formula; symmetry; method; volume per atom [Å³ per atom]
ZnSeF; C2, no. 5; r²SCAN; 21.0
Tl2SrPuCl8; P-1; r2SCAN+U; 34.6
MnSn2S4; Imma, no. 74; r²SCAN; 22.4
MgCr4Se8; F-43m, no. 216; r²SCAN; 22.0
CaPb2RuO6; R-3; r²SCAN; 13.8
ZrPd7Au4; P-1, no. 2; r²SCAN; 16.1
Zr2AuP; R-3m; r²SCAN; 20.0
Na3Pd3In2; P-62m, no. 189; r²SCAN; 19.8
Ba3CuFe2O9; P-3m1, no. 164; r2SCAN+U; 12.4
K3Ce3CdS8; C2/m; r2SCAN+rVV10; 28.4
Nb12NiAl3; Pmmm; r²SCAN; 17.1
Y2GaSn2; C2/m; r²SCAN; 25.5
Sr2BeZrS5; Cmc2_1, no. 36; r²SCAN; 22.2
K3La3US8; R-3m, no. 166; r2SCAN+rVV10; 30.1
Co2Br3Cl; Pmm2, no. 25; r2SCAN+U+rVV10; 27.0
Co4Ni15Ir; P4/mmm, no. 123; r²SCAN; 10.8